At the HSE06-D3(BJ)//r2SCAN+rVV10 with a CCSD(T) cluster correction level, the etch step (*N)SiF3 + HF(g) + H2O(g) → *NH + H2O(g) + SiF4(g) (HF breaking the last Si-N back bond, with H2O as the proton's relay; once the site has reacted with 2 HF; the site also has a dative bond to *NH2) on a-Si₃N₄ surface model with 4.3 NH₂ sites and 4.3 NH sites per nm² (Si site with initial bond lengths Si–F 1.61, 1.61 and 1.63 Å, Si–N 1.72 and 2.15 Å, cleavage of the 1.72 Å bond, 1.16 nm² surface cell) (remark: not checked against measurements; one patch of a glass that a learned potential made; one site of one small amorphous model; the surface is metastable, as it has a lower form) shows a coadsorption energy E_coads of both reactant molecules (negative = bound) of -1.22 eV.
At the rev-vdW-DF2//r2SCAN+rVV10 level, the etch step *Zn + *SH + HF(g) + NH3(g) → *Zn-F + H2S(g) + NH3(g) (HF turning SH into H2S, with NH3 as the proton's relay) on cubic (zinc-blende) ZnS(110) with one H₂S per top Zn, 1/3 dissociated as SH + H (surface unit cell of 1.22 nm²) (remark: not checked against measurements) shows a coadsorption energy of the two molecules before reaction (negative = bound) of -1.26 eV and a reaction energy at infinite separation of both reactants and products of 0.08 eV.
At the RPBE//r2SCAN+rVV10 level, the etch step (*Si)3SiBr + H2O(g) + H2O(g) → (*Si)3Si(OH) + HBr(g) + H2O(g) (H2O replacing Br, with a second H2O as the proton's relay) on Si(111) surface with each topmost Si atom bonded to one Br atom (1.15 nm² supercell) (remark: not checked against measurements) shows a coadsorption energy E_coads of both reactant molecules (negative = bound) of -0.09 eV, an energy of reaction for infinitely separated reactants and products of -0.11 eV, an energy of reaction from infinitely separated reactants to surface-bound products prior to desorption of -0.20 eV and an E_des (both gaseous products together) of 0.09 eV.
According to rev-vdW-DF2//r2SCAN+rVV10, the etch step (*O)2Si(OH)2 + H2O(g) + H2O(g) → (*O)Si(OH)3 + *OH + H2O(g) (H2O breaking the Si-O back bond, with a second H2O as the proton's relay; once the site has reacted with 1 H2O) on amorphous SiO2 with 1.4 free OH per nm² (at the Si that starts bonded to O at 1.61, O at 1.62, O at 1.63 and O at 1.63 Å, whose 1.63 Å bond breaks, 1.45 nm² cell) (remark: not checked against measurements; one patch of a glass that a learned potential made; one site of one small amorphous model; the surface is metastable, as it has a lower form) has a coadsorption energy E_coads of both reactant molecules (negative = bound) of -1.17 eV, an energy of reaction for infinitely separated reactants and products of -0.15 eV, a reaction energy E_rxn (separated reactants to separated products, best of the sites sampled) of -0.46 eV and an energy of reaction from infinitely separated reactants to surface-bound products prior to desorption of -0.60 eV.
According to rev-vdW-DF2//r2SCAN+rVV10, the etch step *Al + *NH + HCl(g) + H2O(g) → *Al-Cl + *NH-H + H2O(g) (HCl splitting its H-Cl bond over Al and NH, with H2O as the proton's relay) on AlN(10-10), with one OH on each top Al and one H on each top N (0.93 nm² cell) (remark: not checked against measurements; the surface is metastable, as it has a lower form) has a coadsorption energy E_coads of both reactant molecules (negative = bound) of -0.95 eV, an energy of reaction for infinitely separated reactants and products of 1.62 eV and an energy of reaction from infinitely separated reactants to surface-bound products prior to desorption of 1.18 eV.